At the r2SCAN+rVV10 level, Th2Te3Se in P21/m shows a mass density of 8.62 g/cm³, a ΔE vs. competing phases of -1 meV per atom and an atomization energy per atom of 5.44 eV per atom.
According to DFT-r2SCAN, RbBaCaH3S in P4/nmm has a mass density of 3.10 g/cm³, a ΔE vs. competing phases of 17 meV per atom and an atomization energy per atom of 3.16 eV per atom.
According to DFT-r2SCAN, Cr2Si9C9P4 in R3m has a mass density of 3.61 g/cm³, a ΔE vs. competing phases of 71 meV per atom and an atomization energy per atom of 5.72 eV per atom.
According to DFT-r2SCAN, TiTa2Sb in P4/nmm has a mass density of 10.83 g/cm³, a ΔE vs. competing phases of 157 meV per atom, an atomization energy per atom of 5.94 eV per atom and a total DOS at the Fermi energy of 0.91 per eV per atom.